{"formula": "Rb2NaSbSe4", "sg": "I-42m", "case": "(110) surface", "xc": "the study of adsorption in HSE06 (starting from r²SCAN+rVV10's structures)", "adsorption energy E_ads of H at the HSE06 level [eV]": 0.72}